## diffusion of the N self-interstitial along the Σ17 (410)[001] symmetric tilt grain boundary in rock-salt TiN
RPBE results
remark: not checked against measurements
defect segregation energy with respect to bulk TiN (negative = bound): -4.20 eV